Calculated properties

ordered ScTe₀.₅Se₀.₅ (P3m1), S(Te) center (site 2 of 3), 1 in 9
functional: PBE+D3(BJ)
substitution energy: -1.7 eV

ordered Sn₀.₂Si₀.₃Ge₀.₅ (Cm), B(Si) center (site 2 of 3), 1 in 9
functional: DFT-LDA
remark: doubtful
substitution energy: 1.0 eV

hafnium diselenide (HfSe₂) (P3̄m1), Sc(Hf) center, under -1.5% of biaxial strain in the (0001) plane, 1 in 9
functional: PBE+D3(BJ)
substitution energy: -0.1 eV

SnSi5C6 (Cm), B substituting for C (site 4 of 6), 1 in 12
functional: PET-OMat-S+D3(BJ) (machine-learned potential)
substitution energy: 1.5 eV